{"compound": "adsorbate-free Si(100) with dimers buckled in a p(2×2) pattern relative to a-HfO2 (OH coverage 6.7 nm⁻²)", "system": "initial uptake of Si2H6 with no inhibitor, p_precursor = 10 Pa", "method": "transition-state theory on optB88-vdW//r²SCAN+rVV10 (no better than guessing on published processes)", "remark": "r2SCAN+rVV10 missed its lab check on sticking probabilities; first steps on ideal surfaces, not a film's selectivity; one patch of a glass that a learned potential made; this approach missed its lab check on selectivity", "log10 of the uptake rate on bare Si over that on HfO2 (400 °C)": 3.7}